First-principles data

Formula; System; Method; Remark; Fermi-level-independent charge state within the band gap of Si [e]
a Si dangling bond (backed by three O) with added SH near the interface of nitrided SiO2 on Si(001); 5.9 Å into the amorphous SiO2 from interface 1; HISS; "one site in one model; shallow levels aren't counted; a lower structure may be missing"; 0.00